{"formula": "rutile titania", "case": "Fe_Ti defect, total magnetization (μB): 3 for q = +1, 4 for q = 0", "xc": "DFT (r2SCAN)", "remark": "one charge is never the lowest (negative U); the spin is unsure; depends on the cell's size; the host also self-traps holes; such energies were too low in their lab check", "vertical valence-band-to-defect transition energy, initial charge +1 [eV]": 1.33}
{"formula": "monoclinic hafnium dioxide", "case": "H_i-Ta_Hf complex, total magnetic moment 1 μB for q = -1 and 2 μB for q = -2, metastable configuration at q = -1", "xc": "DFT (r2SCAN)", "remark": "the pair isn't bound at some charges; such energies were too low in their lab check", "vertical optical ionization energy, electron to the conduction band, initial charge state -2 [eV]": 0.90}
{"formula": "HfZrO4", "sg": "Pc", "case": "interstitial O, net spin 0 μB at charge +2 and 1 μB at charge +1, in a metastable form at charge +2", "xc": "DD-r²SCAN", "remark": "one charge is never the lowest (negative U); the host also self-traps holes; such values missed their lab check", "vertical valence-band-to-defect transition energy, initial charge +2 [eV]": 4.93}